{"formula": "NiZnAs", "sg": "#129", "xc": "LDA", "remark": "doubtful: it includes the strain energy of another functional's geometry", "heat of formation [eV atom⁻¹]": -0.23}
{"formula": "GeSeTe", "sg": "#71", "case": "under 1.5 GPa", "xc": "r2SCAN+D3(BJ)", "a-axis length [Å]": 3.717, "lattice parameter b [Å]": 7.605, "lattice parameter c [Å]": 12.16, "volumetric mass density [g/cm3]": 5.395, "avg. NN distance r_NN [Å]": 2.466, "shortest Te–neighbor distance in the first coordination shell [Å]": 2.587, "lab value": "GeSeTe (β) at ambient pressure: density = 5.2 g/cm³ (phase obtained by shock compression)"}
{"formula": "C10H14O4Ni", "sg": "#2", "xc": "r2SCAN+rVV10+SOC", "average volume per atom [Å^3/atom]": 8.5}
{"formula": "MgZr4N5", "sg": "Immm", "xc": "vdW-DF-C09", "D(E) averaged from about 0.2 eV below to about 0.2 eV above E_F [states/eV per atom]": 0.248}
{"formula": "Y4Sb3Bi", "sg": "#47", "xc": "PBEsol", "average volume per atom [Å^3/atom]": 29.1}
{"formula": "MgTiCdGa", "sg": "#47", "xc": "HSE06", "theoretical energy band gap [eV]": 0.00}
{"formula": "Li2RuO3", "sg": "#71", "xc": "LAK", "D(E) averaged from about 0.2 eV below to about 0.2 eV above E_F [states/eV per atom]": 0.208, "spin polarisation of the electronic states near the Fermi level [%]": -99.93, "largest atomic spin magnetic moment [Bohr magnetons]": 1.500}
{"formula": "Cu2NiMoO6", "sg": "#146", "case": "in the Mn2NiMoO6 lattice", "xc": "optB88-vdW", "net magnetization [Bohr magnetons per atom]": 0.14}
{"formula": "MnPd5", "sg": "#65", "xc": "MACE-MPA-0 (machine-learned potential)", "softest optical mode frequency at q = 0 (negative if unstable) [cm-1]": 107.2}
{"formula": "SrPbF6", "sg": "R-3", "xc": "PBEsol", "bulk modulus [GPa]": 46}
{"formula": "SrPb4O5", "sg": "C2/m", "xc": "PBEsol", "remark": "doubtful", "hole eff. mass (directional harmonic avg.) [m₀]": 0.655}
{"formula": "TeO3", "sg": "#40", "xc": "LDA", "theoretical smallest direct gap [eV]": 0.984}
{"formula": "FeCoSe3", "sg": "#36", "xc": "BLYP", "remark": "doubtful: it includes the strain energy of another functional's geometry", "heat of formation [eV atom⁻¹]": -0.02}
{"formula": "Nb2CoCu", "sg": "I4/mmm", "case": "-1.5% uniaxial strain along [110]", "xc": "r2SCAN+rVV10", "D(E) averaged from about 0.2 eV below to about 0.2 eV above E_F [states/eV per atom]": 0.818, "strain-induced change in total energy [meV atom⁻¹]": 2.935, "uniaxial normal stress (compression negative) [GPa]": -4.408}
{"formula": "TaAg5", "sg": "#189", "xc": "PET-OMat-S (machine-learned potential)", "C44 [GPa]": 32.27, "ν (Hill average)": 0.319, "polycrystalline longitudinal elastic wave velocity v_l [km s⁻¹]": 3.940, "polycrystalline shear wave velocity [km s⁻¹]": 2.033, "Debye temperature from elastic wave velocities [K]": 261.1}
{"formula": "GeC", "sg": "#156", "case": "under 6 GPa", "xc": "GW (G0W0 from r2SCAN)", "theoretical smallest direct gap [eV]": 4.251}